DFT results

When V2FeW [P4/mmm] is calculated with SCAN (remark: doubtful: it includes the strain energy of another functional's geometry), the mixing enthalpy with respect to Pm-3m VW and Pm-3m VFe is 83.52 meV atom⁻¹.
When V4Fe3W [Im-3m] is calculated with PBEsol, the mixing enthalpy with respect to Pm-3m VW and Pm-3m VFe is 31.02 meV atom⁻¹, the Poisson's ratio (Voigt–Reuss–Hill average) is 0.320, the vL (polycrystal) is 6.185 km/s, the polycrystalline shear wave velocity is 3.182 km/s and the θD from the mean sound velocity is 461.1 K.